| Crystal | Symmetry | Case | Functional | Remark | Result |
|---|---|---|---|---|---|
| gaseous Ti(SiH3)4 | - | name: tetrakis(silyl)titanium | ωB97M-V without VV10//ωB97X-D3(BJ) | not checked against measurements | mean static electronic polarizability 28.0 Å³ |
| Zr4Al3 | No. 191 | Zr excess of 0.2 at.% | RPBE + transition-state theory with r2SCAN vibrations | the same calculation in r2SCAN missed its lab check on diffusion in compounds; leaves out a mechanism that could be faster; a lower path may exist | Arrhenius activation energy at 300 °C of the net-transport (not tracer) diffusivity of whole formula units (in the basal plane) 2.18 eV; log10 of the net-transport (not tracer) diffusivity of whole formula units in cm²/s at 100 °C (in the basal plane) -35.2; log10 of the net-transport (not tracer) diffusivity of whole formula units in cm²/s at 300 °C (in the basal plane) -25.0; log10 of the net-transport (not tracer) diffusivity of whole formula units in cm²/s at 400 °C (in the basal plane) -22.1 |
| a free-standing (10-10) film of 3 cation layers cut from wurtzite (P63mc) AlN | - | bare | r2SCAN on r2SCAN+rVV10 geometries | not checked against measurements; it may have no barrier to the lower form; only metastable | surface energy (mean of both faces) 2.42 J/m2; energy relative to the bulk wurtzite (P63mc) phase 777.2 meV per cation; magnitude of the difference between its faces' vacuum levels 0.01 eV |
| amorphous InGaZnO_x (In/Ga/Zn molar ratio 5/1/6) | - | In atom (bonded to 4 O; 2.70 Å from the defect) at interstitial H (charge -1; as a hydroxyl; nearest metals Zn at 2.3 Å, Zn at 2.4 Å, In at 2.7 Å, In at 2.7 Å and In at 3.1 Å) | HSE06 on r2SCAN geometries | such values missed their lab check, which had only other elements; a learned potential made the glass; metals trap two of the electrons, and in HSE06 such forms are almost never as stable as charge +1; includes a lasting rearrangement of the glass; the sign means little, as η is near 1 | quadrupole coupling C_Q of ¹¹⁵In 299 MHz |
| α-cristobalite SiO2(101) surface with a single-silanol density of 4.9 nm⁻² | - | reaction O-WCl4* + SiH4 → O-WHCl3* + SiH3Cl (ligand swap with a co-reactant; following O-H* + WCl5 → O-WCl4* + HCl; the grafted W is bonded to one O and one OH of the surface), 1.63 nm² supercell | transition-state theory on rev-vdW-DF2//r2SCAN+rVV10 | not checked against measurements | log10 of the rate of crossing the barrier in s⁻¹ (from the gas at 1 Torr, per free site, 100 °C) -5.2; log10 of the rate of crossing the barrier in s⁻¹ (from the gas at 1 Torr, per free site, 200 °C) -3.3; log10 of the rate of crossing the barrier in s⁻¹ (from the gas at 1 Torr, per free site, 300 °C) -2.1; log10 of the rate of crossing the barrier in s⁻¹ (from the gas at 1 Torr, per free site, 400 °C) -1.3; log10 of the rate constant of crossing the barrier in s⁻¹ (from the adsorbed state, 100 °C) 0.8; log10 of the rate constant of crossing the barrier in s⁻¹ (from the adsorbed state, 200 °C) 3.2 |
| gas-phase reaction BF2Cl → BF2 + Cl | - | - | r2SCAN-D4//PBE0-D3(BJ) | not checked against measurements | bond dissociation enthalpy at 298 K 499.5 kJ/mol |
| gas-phase dissociative ionization e⁻ + SnH3Me → SnH3 + CH3⁺ + 2 e⁻ | - | - | r2SCAN-D4//ωB97X-D3(BJ) | not checked against measurements | thermochemical threshold energy at 0 K 12.81 eV |
| clean copper (111) surface | - | ordered monolayer of the thiol C11H24OS (R-SH → RS* + ½ H2, R = 11-hydroxyundecyl), packing density 4.55 molecules/nm², 1 per supercell | rev-vdW-DF2 | this kind of calculation missed its lab check; without the metal adatoms that real thiolates bind; such changes were mostly too negative | change in work function on coating -0.79 eV |
| hydroxylated α-Al2O3(0001) (15.3 bridging OH/nm²) | - | Zr atom (in C4H12N2Zr; bonded to 2 N, and to 3 O of the surface) of the adsorbed product of the step O-H* + O-Zr(NMe2)3* → (O)2Zr(NMe2)2* + HNMe2 (earlier: Zr(NMe2)4 binds at O-H and loses NMe2 as HNMe2), adsorbate coverage of 0.73 per nm² | PBEsol ΔSCF on r2SCAN+rVV10 geometries | not checked against measurements; the product may have lower forms; less sure for a transition metal in a compound | core-level Zr 3d5/2 binding-energy shift (relative to Zr bonded to 4 N in gaseous Zr(NMe2)4) -0.35 eV |
| diamond cubic silicon | - | nearest-neighbor H_{i}–Ga_{Si} pair, charge 0, Cs symmetry, local vibrational mode: the highest of 2, mainly a stretch of Si-H | DFT-r2SCAN | rough, as the stretch pulls hard on its neighbours | isotope shift of the harmonic wavenumber (D in place of the defect's H) -649.8 cm-1; harmonic H/D wavenumber ratio (D in place of the defect's H) 1.401 |
| gaseous MgCl(OEt) | - | name: chloro(ethoxo)magnesium | binary-encounter-Bethe (BEB) theory on Hartree-Fock orbitals with an ωB97M-V threshold | not checked against measurements | total electron-impact ionization cross section at 70 eV 13.0 Å²; total electron-impact ionization cross section at 100 eV 12.6 Å²; total electron-impact ionization cross section at 200 eV 9.88 Å²; total electron-impact ionization cross section at 500 eV 5.76 Å²; total electron-impact ionization cross section at 1000 eV 3.48 Å² |
| porous carbon-doped oxide (SiCOH) with a methyl-to-silicon ratio of 2:3 (Si27C18O45H54 supercell) | - | reaction Si-CH3 + HF → Si-F + CH4 of one molecule with one Si-CH3 bond, at one 1.84 Å bond picked for a low transition state, with the attacked Si bonded to O at 1.62, O at 1.62, O at 1.63 and C at 1.84 Å, and the leaving C to H at 1.09, H at 1.09, H at 1.10 and Si at 1.84 Å at angles of 110°, 111° and 111° to the bond | r2SCAN on r2SCAN+rVV10 geometries | barely checked against measurements; the glass is a bond-switching model; probably about 0.2 eV too low, to judge by coupled cluster on molecules | transition-state energy (relative to the free gas and the empty glass) 1.37 eV; activation barrier (from the molecule's lowest state beside the bond) 1.76 eV |